Compound & Space group & Case & Method & Result \\
\hline
CuPdTi & #107 & - & DFT (r2SCAN) & in-plane ρλ product 13.25 10⁻¹⁶ Ω m²; ρλ figure of merit for c-axis transport 19.37 10⁻¹⁶ Ω m² \\
PdPtMgSi & #216 & - & SevenNet-l3i5 (machine-learned potential) & V/N 15.0 Å3/atom \\
fluorite-type CoSi$_2$ & - & +4.5% shear, axes [110] and [001] & PBEsol+DMFT & calculated band gap 0.00 eV \\
ZnPb$_5$MgTe$_7$ & #160 & constrained to the MgCd$_5$ZnTe$_7$ lattice & MACE-MPA-0 (machine-learned potential) & min. optical phonon freq. at Γ (imag. as negative) -32.03 cm^-1 \\
ScCoC2 & Amm2 & - & WC & density of electronic states g(E) within roughly 0.2 eV on either side of the Fermi level 0.390 states/eV per atom \\
Sn$_2$CdBr$_6$ & #12 & - & DFT (LDA) & hole effective mass (harmonic mean over directions) 0.547 m0; highest Gamma-point phonon wavenumber of the calculated cell 162.9 cm^-1 \\
Pb$_3$Si$_2$ & #166 & - & r²SCAN+SOC & E$_{form}$ 0.35 eV per atom \\
Ge3Si4C7 & R3m & - & r²SCAN+rVV10+SOC & calculated lowest direct band-gap energy E$_{dir}$ 3.639 eV \\